{"formula": "one Zn atom on free-standing monolayer 1H-WS2 with two neighbouring empty S columns", "case": "where it lands", "xc": "r2SCAN+rVV10", "shortest Zn-S distance [Å]": 2.54}
{"formula": "GaN(10-10) clean surface", "case": "reaction N2H4(g) → NH2* + NH2* (dissociative adsorption; NH2 goes to the Ga atom and NH2 to the N atom) at two bonded surface atoms (bare Ga and bare N), 1.32 nm² supercell", "xc": "RPBE//r2SCAN+rVV10", "remark": "r2SCAN+rVV10 missed its lab check on barriers; its electronic state is in doubt", "activation barrier (from the adsorbed state) [eV]": 2.88, "transition-state energy (relative to the separated reactants) [eV]": 1.65, "reverse barrier [eV]": 2.84}
{"formula": "clean (100) surface of copper", "case": "O atom (bonded to H and C) of intact adsorbed HCOOH, at a coverage of 0.99/nm²", "xc": "PBEsol ΔSCF on r2SCAN+rVV10 geometries", "core-level O 1s binding energy (from the Fermi level, calibrated to one measured line) [eV]": 533.64}
{"formula": "CH3CH2I* → CH2CH2I* + H* on Ru(0001) already carrying 9.8 × 10¹⁴ O adatoms/cm²", "case": "supercell area of 1.02 nm²", "xc": "RPBE//rev-vdW-DF2", "remark": "the barrier may be too high, as the path starts above the reactants' lowest state; any barrier to entering the layer is left out", "energy of the transition state relative to the gas-phase reactant [eV]": 1.55}
{"formula": "(001)-(2×1) surface of Ge, clean away from the reaction site", "case": "reaction AsH* → As* + H* (decomposition of an adsorbed fragment; the group's H moves to a surface Ge atom that is two bonds from its site) bridging the two atoms of one dimer (Ge and Ge), 2.56 nm² supercell", "xc": "transition-state theory on rev-vdW-DF2//r2SCAN+rVV10", "remark": "r2SCAN+rVV10 missed its lab check on barriers", "log10 of the rate constant of crossing the barrier in s⁻¹ (300 °C)": 4.3, "log10 of the rate constant of crossing the barrier in s⁻¹ (400 °C)": 5.5, "log10 of the rate constant of crossing the barrier in s⁻¹ (500 °C)": 6.5}
{"formula": "amorphous InGaZnO4 with 6.9 OH per nm²", "case": "reaction O-H* + ZrCl4 → O-ZrCl3* + HCl (first ligand exchange), 1.16 nm² cell", "xc": "HSE06-D3(BJ)//r2SCAN+rVV10", "remark": "one patch of a glass that a learned potential made", "calculated gap of the thin slab with its surface states (before the step) [eV]": 3.01, "highest occupied level of the slab (before the step, relative to vacuum) [eV]": -6.69, "lowest unoccupied level of the slab (before the step, relative to vacuum) [eV]": -3.68}
{"formula": "amorphous gallium-zinc oxide (5:1 Ga:Zn)", "case": "H atom (of a hydroxyl; nearest O at 0.973 and 2.28 Å; its O has Ga at 1.89 Å (which has 4 O), Ga at 1.89 Å (4 O)) at interstitial H (charge +1; as a hydroxyl; nearest metals Ga at 2.4 Å, Ga at 2.4 Å, Ga at 2.8 Å, Ga at 3.0 Å and Ga at 3.1 Å)", "xc": "HSE06 on r2SCAN geometries", "remark": "such values missed their lab check, which had only other elements; a learned potential made the glass", "quadrupole coupling C_Q of ²H [MHz]": 0.276, "field-gradient asymmetry η": 0.09}
{"formula": "zinc-blende ZnSe", "sg": "F-43m, #216", "case": "point defect As_{Se}, charge state -1, free-carrier scattering neglected, defect concentration 1 × 10²⁰ cm⁻³", "xc": "HSE06 (partly with r2SCAN force constants) + T-matrix and Boltzmann transport", "remark": "the same calculation in r2SCAN missed its lab check on dopants that give free carriers; the defect's scattering is probably a little low; the change in the bonds probably reaches beyond the atoms calculated", "mean phonon-defect scattering rate (0.5 THz) [ns⁻¹]": 0.0016, "mean phonon-defect scattering rate (1 THz) [ns⁻¹]": 0.063, "mean phonon-defect scattering rate (1.5 THz) [ns⁻¹]": 1.4, "mean phonon-defect scattering rate (2 THz) [ns⁻¹]": 16, "mean phonon-defect scattering rate (3 THz) [ns⁻¹]": 15}
{"formula": "GaP", "sg": "F-43m, #216", "case": "substitutional Si on the P site at the Ga-core 90° Shockley partial, Burgers vector 1/6⟨112⟩, line along ⟨110⟩, glide plane (111), core structure: glide set, with the double-period reconstruction, one defect per 15.4 Å of line", "xc": "r2SCAN", "distance from Si to its nearest atom (in the bulk, charge -1) [Å]": 2.35, "Löwdin charge of Si (in the bulk, charge -1) [e]": -0.08}
{"formula": "interstitially incorporated Ni in amorphous Zr2Al2O7", "case": "total cell charge -1, mean over cells of the lowest-energy site", "xc": "r2SCAN", "remark": "this method missed its lab check; a learned potential made the glass; charge or spin leaves the guest in some cells", "distance from Ni to its nearest atom [Å]": 1.98}
{"formula": "hydroxylated α-Al2O3(0001) surface with 15.3 bridging OH groups per nm²", "case": "Cl atom (bonded to 2 Al; accepting an H bond from O) of intact adsorbed Al2Cl6, at a coverage of 0.73/nm²", "xc": "r2SCAN on r2SCAN+rVV10 geometries", "remark": "partly dissociated, with a bond stretched by over 18%", "Bader charge of Cl (ground state) [e]": -0.83, "Bader charge of Cl (with the core hole, counting its charge) [e]": -0.06, "adsorbate's gain of Bader electrons with the core hole (which overstates the charge transfer)": 0.11}
{"formula": "α-cristobalite SiO2(101) with single silanols (one OH per surface Si) at 4.9 per nm²", "case": "reaction O-VO(OiPr)2* → O-VO(OH)(OiPr)* + MeCH=CH2 (alkene elimination; following O-H* + VO(OiPr)3 → O-VO(OiPr)2* + iPrOH; the grafted V is bonded to one O of the surface), 1.63 nm² supercell", "xc": "r2SCAN+rVV10", "zero-point correction to the activation barrier [eV]": -0.16, "zero-point correction to the reaction energy (to the separated products) [eV]": -0.15}
{"formula": "the reaction Cu(CH3N(CH3)CH2C(CH3)O)(dmap)* → Cu(dmap)* + CH3N(CH3)CH2C(CH3)O* on Al/Cu-terminated η2-CuAl(001) (axes b < c < a)", "case": "dmap: 1-dimethylamino-2-propoxide", "xc": "optB88-vdW//rev-vdW-DF2", "remark": "this method puts whole depositions too far uphill", "reaction energy (each species adsorbed separately) [eV]": -1.13}
{"formula": "bare Ir(111)", "case": "band of the antisymmetric deformation of CH3 bonded to C (4 modes per cell) at the reacting site before the step ZnEt* → Zn* + Et* (earlier: ZnEt2 dissociates at its bond to Et), 1.0 nm² cell", "xc": "rev-vdW-DF2", "remark": "such values missed their lab check in r2SCAN+rVV10", "harmonic wavenumber (intensity-weighted mean) [cm-1]": 1415}
{"formula": "non-crystalline In–Ga–Zn oxide with [In]:[Ga]:[Zn] = 5:1:6", "case": "Zn atom (bonded to 4 O and 1 H; to 4 O without the defect; 1.72 Å from the defect) at interstitial H (charge -1; as H on metal; nearest metals Zn at 1.6 Å, Zn at 1.7 Å, In at 3.1 Å, In at 3.4 Å and Zn at 3.4 Å)", "xc": "r2SCAN", "remark": "not checked against measurements; a learned potential made the glass; usually not the lowest form at this charge; includes a lasting rearrangement of the glass; without the cell's charged background, about 0.2 eV higher per unit of positive charge; with the core hole its sign may differ", "initial-state Zn 1s binding-energy shift (relative to its element's mean in the defect-free film) [eV]": 0.17, "initial-state Zn 1s binding-energy shift (relative to the same atom without the defect) [eV]": -0.05}
{"formula": "amine-functionalized monoclinic HfO2(001) bearing 3.8 bridging NH2 and 3.8 bridging OH groups per square nanometer", "case": "C atom (bonded to O and 2 C; one of 2 alike) of intact adsorbed acetylacetone (enol), at a coverage of 0.95/nm²", "xc": "r2SCAN on r2SCAN+rVV10 geometries", "remark": "the surface is metastable, as it has a lower form; at best metastable, as a reacted form is lower", "Bader charge of C (ground state) [e]": 0.49}